| crystal | system | method | remark | nuclear quadrupole coupling constant C_Q of ¹⁷O [MHz] |
|---|---|---|---|---|
| melt-quenched amorphous InGaZnO4 (quench rate 270 K/ps) | O atom (bonded to 2 In, 1 Ga and 1 Zn; 2.57 Å from the defect) at an O vacancy (charge +2; the missing O was bonded to 2 In and 1 Zn; nearest metals Zn at 2.0 Å, In at 2.0 Å, In at 2.6 Å, Ga at 3.1 Å and Ga at 3.2 Å) | HSE06 on r2SCAN geometries | such values missed their lab check; a learned potential made the glass | 3.64 |